When AlAuPt2 (P4/mmm) is calculated with GGA-PBEsol, the elastic stiffness coefficient c33 is 318.2 GPa, the elastic stiffness coefficient c44 is 105.3 GPa, the ν (Hill average) is 0.324, the longitudinal wave velocity of the polycrystalline aggregate is 4.505 km s⁻¹, the polycrystalline transverse sound velocity is 2.298 km s⁻¹ and the Debye temperature from elastic constants is 310.3 K.
When Pt3IrCa2 (R-3m) is calculated with optB88-vdW, the elastic stiffness coefficient c33 is 263.6 GPa, the elastic stiffness coefficient c44 is 57.66 GPa, the ν (Hill average) is 0.301, the longitudinal wave velocity of the polycrystalline aggregate is 4.283 km s⁻¹, the polycrystalline transverse sound velocity is 2.283 km s⁻¹ and the Debye temperature from elastic constants is 285.4 K.